{"formula": "ferroelectric orthorhombic HfO₂", "case": "Mg_{Hf}–Si_{Hf}, charge -2, C1 symmetry, local vibrational mode: the 2nd highest of 2, mainly a stretch of O-Si", "xc": "PBEsol at r²SCAN's lattice", "remark": "its lab check passed, but had no case like this; the structure may be metastable in r2SCAN; may lie within the host's longitudinal optical band", "harmonic vibrational frequency [cm^-1]": 782}
{"formula": "α-cristobalite SiO2(101) with 4.9 single silanols per nm²", "case": "band of the torsion of OH bonded to Si (mixed with the C-O stretch of O bonded to Al and C; the lower in wavenumber of 2 such; one mode per cell) at the reacting site after the step O-SiMe3* + AlMe2(OiPr) → O-AlMe(OiPr)* + SiMe4 (earlier: SiMe3(NMe2) binds at O-H and loses NMe2 as HNMe2), 1.6 nm² cell", "xc": "PBEsol", "remark": "such values missed their lab check in r2SCAN+rVV10; the product may have lower forms", "harmonic frequency [cm^-1]": 956}
{"formula": "hydroxylated α-Al₂O₃(0001) surface with 15.3 bridging OH groups per nm²", "case": "band of the antisymmetric Al-C stretch of CH3 bonded to Al (one mode per cell) at the reacting site after the step O-SiMe3* + AlMe3 → O-AlMe2* + SiMe4 (earlier: SiMe3(NMe2) binds at O-H and loses NMe2 as HNMe2), slab model with a cell area of 1.4 nm²", "xc": "r²SCAN+rVV10", "remark": "such values missed their lab check in r2SCAN+rVV10; the product may have lower forms; less sure, as it couples to atoms that were held", "harmonic frequency [cm^-1]": 592}
{"formula": "bare Ir(111)", "case": "band of the antisymmetric N-C stretch of CH3 bonded to N (the highest in wavenumber of 3 such; one mode per cell) at the reacting site after the step Ti(NMe2)4 → Ti(NMe2)3* + NMe2*, 1.0 nm² cell", "xc": "r²SCAN+rVV10", "remark": "such values missed their lab check in r2SCAN+rVV10; the product may have lower forms", "harmonic frequency [cm^-1]": 1168}
{"formula": "Si(110) slab with H atoms on the remaining surface sites", "case": "band of the antisymmetric deformation of GeH3 bonded to Ge (4 modes per cell) at the reacting site after the step Ge2H6(g) → GeH3* + GeH3* (at two bonded surface atoms (bare Ge and bare Ge)), slab model with a cell area of 1.3 nm²", "xc": "rev-vdW-DF2", "remark": "the product may have lower forms", "intensity-weighted band center in the harmonic approximation [cm^-1]": 841}
{"formula": "pristine W(110)", "case": "band of the Mo-F stretch of F bonded to Mo (one mode per cell) at the reacting site after the step MoF6 → MoF5* + F*, slab model with a cell area of 1.1 nm²", "xc": "r²SCAN+rVV10", "remark": "such values missed their lab check in r2SCAN+rVV10; the product may have lower forms", "harmonic frequency [cm^-1]": 626}
{"formula": "pristine amorphous InGaZnO₄", "case": "band of the rock of CH3 bonded to Ga (mixed with the rock of CH3 bonded to Al; 2 modes per cell) at the reacting site before the step AlMe2* → AlMe* + Me* (earlier: AlMe3 monomer dissociates at its bond to Me), slab model with a cell area of 1.2 nm²", "xc": "PBEsol", "remark": "such values missed their lab check in r2SCAN+rVV10; one small patch, and a learned potential made the glass", "intensity-weighted band center in the harmonic approximation [cm^-1]": 725}
{"formula": "GaAs (gallium arsenide)", "case": "N_{As}–O_{As}, charge +1, Cs symmetry, local vibrational mode: the highest of 6, mainly a stretch of Ga-N", "xc": "r2SCAN", "harmonic vibrational frequency [cm^-1]": 527, "harmonic mode frequency ω (64-site supercell, Brillouin zone sampled at one point) [cm^-1]": 515, "ν̃_harm (¹⁴N → ¹⁵N at the defect's N) [cm^-1]": 511}
{"formula": "4H-SiC", "case": "B_{Si}–C_{Si}, 4H polytype, charge 0, C1 symmetry, local vibrational mode: the 4th highest of 5 found about its light atoms, in a phonon gap", "xc": "r2SCAN", "remark": "its lab check passed, but had no case like this; further local modes may be missing", "harmonic vibrational frequency [cm^-1]": 680, "harmonic LVM frequency (defect carbon as ¹³C instead of ¹²C) [cm^-1]": 677}
{"formula": "GaN(10-10) surface with each top-layer Ga capped by one NH₂ and each top-layer N by one H", "case": "band of the rock of NH2 bonded to Ga (the lower in wavenumber of 2 such; one mode per cell) at the reacting site after the step N-H* + HfCl4 → N-HfCl3* + HCl, slab model with a cell area of 1.0 nm²", "xc": "PBEsol", "remark": "the product may have lower forms", "harmonic frequency [cm^-1]": 785}
{"formula": "β-Si3N4(0001) with 6.0 NH2 and 6.0 NH per nm²", "case": "band of the N-H stretch of hydrogen-bonded NH bonded to two Si (the higher in wavenumber of 2 such; one mode per cell) at the reacting site after the step N-H* + SiHCl3 → N-SiHCl2* + HCl, 1.5 nm² cell", "xc": "rev-vdW-DF2", "remark": "such values missed their lab check in r2SCAN+rVV10; the product may have lower forms", "harmonic frequency [cm^-1]": 3170}
{"formula": "Ge(100)-(2×1) with coadsorbed SH and H (one pair per dimer, all SH along one edge of the dimer row)", "case": "band of the Ge-S stretch of S bonded to Ge and Mo (one mode per cell) at the reacting site after the step S-H* + MoO2Cl2 → S-MoO2Cl* + HCl, slab model with a cell area of 1.3 nm²", "xc": "PBEsol", "remark": "the product may have lower forms", "harmonic frequency [cm^-1]": 318}